AlN (wurtzite), Zn content 8.33% and Ti content 8.33% of cation sites (single-domain (0001) epitaxial film, -2% biaxial strain, alloy modeled by one Al₄₀Zn₄Ti₄N₄₈ SQS) was studied in r2SCAN meta-GGA (remark: not checked against measurements), where its e33 equals 1.24 C m⁻², its e31 equals -0.69 C m⁻², its e15 equals -0.39 C m⁻² and its piezoelectric modulus e31,f of a laterally clamped film equals -1.07 C m⁻².